First-principles data

Mg2 N3 Ta1 in C2/m, monoclinic; DD-r2SCANH; computed band gap: 2.40 eV
Al2 N3 P3 Si2 Sr2 in P1, triclinic; PET-OMAD-S (machine-learned potential); formation energy from the elements: -0.93 eV per atom
Al2 Ca1 Sb2 in R$\bar{3}$m, rhombohedral; DFT (PBEsol); elastic stiffness c33: 69.36 GPa; elastic stiffness c44: 27.56 GPa; ν$_H$: 0.268; polycrystalline longitudinal sound velocity: 4.571 km/s; polycrystalline transverse sound velocity: 2.575 km/s; θ$_D$ from elastic constants: 280.9 K
Hf1 Mo2 Te8 W1 in C2, monoclinic; rVV10; volume per atom: 27.6 Å³ per atom
Ir1 K1 S2 in R$\bar{3}$m, rhombohedral; DFT (PBEsol) (remark: without LO-TO splitting); maximum zone-center phonon frequency (no LO-TO splitting): 343 cm⁻¹
Cd5 Se3 Te2 in R3m, rhombohedral, ε_[0001] = -1.5%, uniaxial; HSE06 hybrid DFT; volume per atom: 31.3 Å³ per atom
In4 N2 P1 Sb1 in Pm, monoclinic; mBEEF; density of electronic states g(E) within roughly 0.4 eV on either side of the Fermi level: 0.147 states/eV per atom
La1 Pt1 Te1 in P$\bar{6}$m2, hexagonal; HSE06 hybrid DFT; formation energy from the elements: -1.39 eV per atom